First-principles data

compound, symmetry, system, functional, ⁶⁹Ga quadrupolar coupling constant CQ [MHz], integrated spin magnetization in the atom's Voronoi volume [electrons]
wurtzite GaN, P63mc, "Ca-Zn pair (Ca_{Ga}–Zn_{Ga}), charge -1, spin 1/2, about Cs symmetry, nucleus: Ga with 4 N at 1.92 to 1.94 Å, 1.92 Å from the atom with the most spin, mean of 2 alike", r²SCAN on HSE06 geometries, 9.55, -0.007